Computed values

formula; symmetry; method; result
Pt3CuSn; C2/c; r²SCAN; "PDOS(E_F) of platinum 5d orbitals per eV per atom of Pt 0.36; PDOS(E_F) of copper 3d orbitals per eV per atom of Cu 0.18; PDOS(E_F) of tin 5s orbitals per eV per atom of Sn 0.068; PDOS(E_F) of tin 5p orbitals per eV per atom of Sn 0.27"
Mn₅Ge₃; P6₃/mcm; r²SCAN; "PDOS(E_F) of manganese 3d orbitals per eV per atom of Mn 0.48; PDOS(E_F) of germanium 4s orbitals per eV per atom of Ge 0.034; PDOS(E_F) of germanium 4p orbitals per eV per atom of Ge 0.17"
SrLaPt₂; P4/mmm; r²SCAN; "PDOS(E_F) of strontium 4d orbitals per eV per atom of Sr 0.31; PDOS(E_F) of lanthanum 5d orbitals per eV per atom of La 0.58; PDOS(E_F) of lanthanum 4f orbitals per eV per atom of La 0.048; PDOS(E_F) of platinum 5d orbitals per eV per atom of Pt 0.13"
Ni₃Rh₃Cu; P6₃/m; r²SCAN; "PDOS(E_F) of nickel 3d orbitals per eV per atom of Ni 1.36; PDOS(E_F) of rhodium 4d orbitals per eV per atom of Rh 0.97; PDOS(E_F) of copper 3d orbitals per eV per atom of Cu 0.34"
Sc2CuAu; P4/mmm; r²SCAN; "PDOS(E_F) of scandium 3d orbitals per eV per atom of Sc 0.82; PDOS(E_F) of copper 3d orbitals per eV per atom of Cu 0.14; PDOS(E_F) of gold 5d orbitals per eV per atom of Au 0.075"
PdAl₃; P2₁/m; r²SCAN; "PDOS(E_F) of palladium 4d orbitals per eV per atom of Pd 0.14; PDOS(E_F) of aluminum 3p orbitals per eV per atom of Al 0.20"
Ba₂Au₃In₆; P6̄2m; r²SCAN; "PDOS(E_F) of barium 5d orbitals per eV per atom of Ba 0.48; PDOS(E_F) of gold 5d orbitals per eV per atom of Au 0.080; PDOS(E_F) of indium 5s orbitals per eV per atom of In 0.057; PDOS(E_F) of indium 5p orbitals per eV per atom of In 0.50"
Hf₂RuGa₃; P6₃/mmc; r²SCAN; "PDOS(E_F) of hafnium 5d orbitals per eV per atom of Hf 1.06; PDOS(E_F) of ruthenium 4d orbitals per eV per atom of Ru 0.83; PDOS(E_F) of gallium 4s orbitals per eV per atom of Ga 0.015; PDOS(E_F) of gallium 4p orbitals per eV per atom of Ga 0.12"
LaYRhCu; Amm2; r²SCAN; "PDOS(E_F) of lanthanum 5d orbitals per eV per atom of La 0.95; PDOS(E_F) of lanthanum 4f orbitals per eV per atom of La 0.098; PDOS(E_F) of yttrium 4d orbitals per eV per atom of Y 1.02; PDOS(E_F) of rhodium 4d orbitals per eV per atom of Rh 0.25; PDOS(E_F) of copper 3d orbitals per eV per atom of Cu 0.085"
Sc₂Mg₃Zn₂; Cmmm; r²SCAN; "PDOS(E_F) of scandium 3d orbitals per eV per atom of Sc 1.18; PDOS(E_F) of zinc 3d orbitals per eV per atom of Zn 0.014"
ZrNbCr₄; F4̄3m; r²SCAN; "PDOS(E_F) of zirconium 4d orbitals per eV per atom of Zr 0.27; PDOS(E_F) of niobium 4d orbitals per eV per atom of Nb 0.32; PDOS(E_F) of chromium 3d orbitals per eV per atom of Cr 0.59"
Pd₂AuAl₂; P4/mbm; r²SCAN; "PDOS(E_F) of palladium 4d orbitals per eV per atom of Pd 0.20; PDOS(E_F) of gold 5d orbitals per eV per atom of Au 0.077; PDOS(E_F) of aluminum 3p orbitals per eV per atom of Al 0.35"
SrPt; Cmcm; r²SCAN; "PDOS(E_F) of strontium 4d orbitals per eV per atom of Sr 0.078; PDOS(E_F) of platinum 5d orbitals per eV per atom of Pt 0.11"
CrFe₂Pt₈; C2/m; r²SCAN; "PDOS(E_F) of chromium 3d orbitals per eV per atom of Cr 0.80; PDOS(E_F) of iron 3d orbitals per eV per atom of Fe 0.58; PDOS(E_F) of platinum 5d orbitals per eV per atom of Pt 0.59"
Pt₂O₂F₃; C2/c; r²SCAN; "PDOS(E_F) of platinum 5d orbitals per eV per atom of Pt 0.44; PDOS(E_F) of oxygen 2p orbitals per eV per atom of O 0.087; PDOS(E_F) of fluorine 2p orbitals per eV per atom of F 0.071"
Nb3Mo4Cr; P4/mmm; r²SCAN; "PDOS(E_F) of niobium 4d orbitals per eV per atom of Nb 0.34; PDOS(E_F) of molybdenum 4d orbitals per eV per atom of Mo 0.47; PDOS(E_F) of chromium 3d orbitals per eV per atom of Cr 0.46"
SrFePu₂N₄; Cmcm; r²SCAN; "PDOS(E_F) of strontium 4d orbitals per eV per atom of Sr 0.089; PDOS(E_F) of iron 3d orbitals per eV per atom of Fe 0.39; PDOS(E_F) of plutonium 6d orbitals per eV per atom of Pu 0.097; PDOS(E_F) of plutonium 5f orbitals per eV per atom of Pu 0.95; PDOS(E_F) of nitrogen 2p orbitals per eV per atom of N 0.062"
Ba₃Ca₂Bi₄; C2/m; r2SCAN+rVV10; "PDOS(E_F) of barium 5d orbitals per eV per atom of Ba 0.12; PDOS(E_F) of calcium 3d orbitals per eV per atom of Ca 0.12; PDOS(E_F) of bismuth 6s orbitals per eV per atom of Bi 0.007; PDOS(E_F) of bismuth 6p orbitals per eV per atom of Bi 0.38"
Ru₅Rh₃; Pmm2; r²SCAN; "PDOS(E_F) of ruthenium 4d orbitals per eV per atom of Ru 0.80; PDOS(E_F) of rhodium 4d orbitals per eV per atom of Rh 1.02"
Mg₄TaPd₁₅; P4/mmm; r²SCAN; "PDOS(E_F) of tantalum 5d orbitals per eV per atom of Ta 0.69; PDOS(E_F) of palladium 4d orbitals per eV per atom of Pd 0.73"
Fe₂Ru₃Ir₇; Fmmm; r²SCAN; "PDOS(E_F) of iron 3d orbitals per eV per atom of Fe 0.62; PDOS(E_F) of ruthenium 4d orbitals per eV per atom of Ru 0.92; PDOS(E_F) of iridium 5d orbitals per eV per atom of Ir 0.75"
AuAsO₃; C2/m; r²SCAN; "PDOS(E_F) of gold 5d orbitals per eV per atom of Au 0.076; PDOS(E_F) of arsenic 4s orbitals per eV per atom of As 0.008; PDOS(E_F) of arsenic 4p orbitals per eV per atom of As 0.001; PDOS(E_F) of oxygen 2p orbitals per eV per atom of O 0.012"
NaNiMnTe₃; P2₁/m; r²SCAN; "PDOS(E_F) of nickel 3d orbitals per eV per atom of Ni 0.68; PDOS(E_F) of manganese 3d orbitals per eV per atom of Mn 0.22; PDOS(E_F) of tellurium 5s orbitals per eV per atom of Te 0.009; PDOS(E_F) of tellurium 5p orbitals per eV per atom of Te 0.50"
WCr₂Rh₉; R3m; r²SCAN; "PDOS(E_F) of tungsten 5d orbitals per eV per atom of W 0.47; PDOS(E_F) of chromium 3d orbitals per eV per atom of Cr 1.09; PDOS(E_F) of rhodium 4d orbitals per eV per atom of Rh 0.78"